Compound; Space group; Functional; Result
Li2ZnSiTe4; No. 82; r2SCAN+rVV10; "minimum Si–Te interatomic distance 2.52 Å; minimum Zn–Te interatomic distance 2.63 Å; minimum Li–Te interatomic distance 2.71 Å"
Na2TiSnF8; Cmmm; DFT-r2SCAN; "minimum Ti–F interatomic distance 1.87 Å; minimum Sn–F interatomic distance 2.19 Å; minimum Na–F interatomic distance 2.25 Å"
PrNi2Bi2; No. 129; DFT-r2SCAN; "minimum Ni–Bi interatomic distance 2.55 Å; minimum Pr–Ni interatomic distance 3.30 Å"
Ti2Fe2Ir2ZnAl; No. 115; DFT-r2SCAN; "minimum Ir–Al interatomic distance 2.57 Å; minimum Ti–Ir interatomic distance 2.57 Å; minimum Fe–Zn interatomic distance 2.59 Å; minimum Ti–Fe interatomic distance 2.59 Å"
Zr10CrSb4As; I422; DFT-r2SCAN; "minimum Cr–As interatomic distance 2.76 Å; minimum Zr–Zr interatomic distance 2.76 Å; minimum Zr–Cr interatomic distance 2.84 Å; minimum Zr–Sb interatomic distance 2.92 Å"
Ba2FeTiO6; No. 156; r2SCAN+U; "minimum Fe–O interatomic distance 1.89 Å; minimum Ti–O interatomic distance 1.90 Å; minimum Ba–O interatomic distance 2.81 Å"
BaNiIn4; No. 51; DFT-r2SCAN; "minimum Ni–In interatomic distance 2.53 Å; minimum Ba–Ni interatomic distance 3.56 Å"
CeY2PuSe4; No. 10; DFT-r2SCAN; "minimum Y–Se interatomic distance 2.87 Å; minimum Pu–Se interatomic distance 2.98 Å; minimum Ce–Se interatomic distance 3.00 Å"
TlCaPuBr6; No. 163; r2SCAN+U; "minimum Pu–Br interatomic distance 2.89 Å; minimum Ca–Br interatomic distance 2.90 Å; minimum Tl–Br interatomic distance 3.34 Å"
Cs3Sr2SnBr9; No. 164; r2SCAN+rVV10; "minimum Sn–Br interatomic distance 2.91 Å; minimum Sr–Br interatomic distance 2.95 Å; minimum Cs–Br interatomic distance 4.11 Å"
Nb5Mo3; No. 123; DFT-r2SCAN; minimum Nb–Mo interatomic distance 2.76 Å
Ca3HfPt4; No. 123; DFT-r2SCAN; "minimum Hf–Pt interatomic distance 2.80 Å; minimum Ca–Pt interatomic distance 2.97 Å"
Mn4Pd5Pt; No. 12; DFT-r2SCAN; "minimum Mn–Pd interatomic distance 2.65 Å; minimum Mn–Pt interatomic distance 2.69 Å; minimum Pd–Pt interatomic distance 2.73 Å"
Rb2Na3TlI6; C2/m; r2SCAN+rVV10; "minimum Na–I interatomic distance 3.22 Å; minimum Tl–I interatomic distance 3.52 Å; minimum Rb–I interatomic distance 3.55 Å"
Ba6Pt2AsI3; No. 12; r2SCAN+rVV10; "minimum Ba–Pt interatomic distance 3.15 Å; minimum Ba–As interatomic distance 3.22 Å; minimum Ba–I interatomic distance 3.63 Å"
Rb3Ag2CaF9; P-3m1; DFT-r2SCAN; "minimum Ag–F interatomic distance 2.18 Å; minimum Ca–F interatomic distance 2.21 Å; minimum Rb–F interatomic distance 3.08 Å"